First-principles data

Crystal  Space group  Theory  Calculated energy gap [eV]
ordered AlP0.4As0.2Sb0.4  I-4m2, tetragonal  GAM  1.08
NbV2  Fd-3m, cubic  r²SCAN+D3(BJ)-ATM  0.00
SrRuGa3  I4mm, tetragonal  HSE  0.00
CdHgZnSe3  P3m1, trigonal  M08-HX  3.37